First-principles data

With r2SCAN+rVV10, we obtain for Cs₃SiS₃ in C2/m an electric field gradient V_zz at Si of -2.25 ×10²¹ V/m² and an asymmetry parameter of the electric field gradient at Si of 0.02. Calculations on PtCa₂Si₃ in P6/mmm with DFT-r2SCAN yield an electric field gradient V_zz at Si of -2.36 ×10²¹ V/m² and an asymmetry parameter of the electric field gradient at Si of 0.48. Calculations on Sn₂Ca₆NS in Fm3̄m with r2SCAN+rVV10 yield an electric field gradient V_zz at Ca of -6.69 ×10²¹ V/m², an asymmetry parameter of the electric field gradient at Ca of 0.00, an unsigned quadrupole coupling constant (QCC) of Ca of 6.60 MHz, a highest-frequency Ca NQR line of 1.41 MHz, an electric field gradient V_zz at Sn of 0.00 ×10²¹ V/m² and an electric field gradient V_zz at N of 0.00 ×10²¹ V/m². With DFT-r2SCAN, we obtain for Ni₉TaTi₂ in P4/mmm an electric field gradient V_zz at Ti of -0.15 ×10²¹ V/m², an asymmetry parameter of the electric field gradient at Ti of 0.00, an unsigned quadrupole coupling constant (QCC) of Ti of 0.912 MHz, a highest-frequency Ti NQR line of 0.195 MHz, an electric field gradient V_zz at Ta of 3.05 ×10²¹ V/m² and an asymmetry parameter of the electric field gradient at Ta of 0.00. Calculations on Hg₂TlRbSe₄ in I222 with r2SCAN+rVV10 yield an electric field gradient V_zz at Se of -35.7 ×10²¹ V/m² and an asymmetry parameter of the electric field gradient at Se of 0.44. With r2SCAN+rVV10, we obtain for SnH3SBr3 in Pmc21 an electric field gradient V_zz at Sn of -2.81 ×10²¹ V/m², an asymmetry parameter of the electric field gradient at Sn of 0.10, an electric field gradient V_zz at S of -12.6 ×10²¹ V/m², an asymmetry parameter of the electric field gradient at S of 0.25, an unsigned quadrupole coupling constant (QCC) of S of 21.2 MHz and a highest-frequency S NQR line of 10.7 MHz. Calculations on RuVP in P6̄2m with DFT-r2SCAN yield an electric field gradient V_zz at V of 6.02 ×10²¹ V/m², an asymmetry parameter of the electric field gradient at V of 0.32, an unsigned quadrupole coupling constant (QCC) of V of 7.57 MHz, a highest-frequency V NQR line of 1.61 MHz, an electric field gradient V_zz at Ru of -2.56 ×10²¹ V/m² and an asymmetry parameter of the electric field gradient at Ru of 0.75. Calculations on Zn₂IrMg₃Y₃ in P6̄2m with DFT-r2SCAN yield an electric field gradient V_zz at Y of 2.88 ×10²¹ V/m², an asymmetry parameter of the electric field gradient at Y of 0.85, an electric field gradient V_zz at Mg of 1.02 ×10²¹ V/m², an asymmetry parameter of the electric field gradient at Mg of 0.13, an unsigned quadrupole coupling constant (QCC) of Mg of 4.91 MHz and a highest-frequency Mg NQR line of 1.47 MHz. With DFT-r2SCAN, we obtain for MnRhZn4 in Immm an electric field gradient V_zz at Zn of 3.85 ×10²¹ V/m², an asymmetry parameter of the electric field gradient at Zn of 0.16, an unsigned quadrupole coupling constant (QCC) of Zn of 11.3 MHz and a highest-frequency Zn NQR line of 3.39 MHz. Calculations on Pd₁₅Fe₄Te in P4/mmm with DFT-r2SCAN yield an electric field gradient V_zz at Te of 9.61 ×10²¹ V/m² and an asymmetry parameter of the electric field gradient at Te of 0.00. Calculations on Co₂RbCsBr₈ in P1̄ with r2SCAN+U+rVV10 yield an electric field gradient V_zz at Cs of -4.98 ×10²¹ V/m², an asymmetry parameter of the electric field gradient at Cs of 0.10, an unsigned quadrupole coupling constant (QCC) of Cs of 0.413 MHz, a highest-frequency Cs NQR line of 0.088 MHz, an electric field gradient V_zz at Rb of -1.01 ×10²¹ V/m² and an asymmetry parameter of the electric field gradient at Rb of 0.17. With DFT-r2SCAN, we obtain for AgGaCr₂O₈·2H₂O in P1̄ an electric field gradient V_zz at Ag of 7.77 ×10²¹ V/m², an asymmetry parameter of the electric field gradient at Ag of 0.72, an electric field gradient V_zz at Ga of 0.77 ×10²¹ V/m², an asymmetry parameter of the electric field gradient at Ga of 0.77, an unsigned quadrupole coupling constant (QCC) of Ga of 3.17 MHz and a highest-frequency Ga NQR line of 1.74 MHz.